Calculated properties

normal spinel MgGa2O4, (001) biaxial strain, ε = +4.5%
functional: PBEsol
calculated bandgap energy: 3.13 eV

B2 RuSi, +1.2% shear deformation between [001] and [110]
functional: PBEsol
mean nearest-neighbour distance: 2.506 angstrom
distance from silicon to the closest atom in its first coordination shell: 2.506 angstrom
maximum first-shell Si–neighbour separation r_max: 2.535 angstrom

Cr4Ag5In in P4/mmm
functional: PBE
magnetization M: 0.00 μ_B/atom

Al3Si6N11 in P4bm, #100
functional: PBE+rVV10L
calculated bandgap energy: 1.20 eV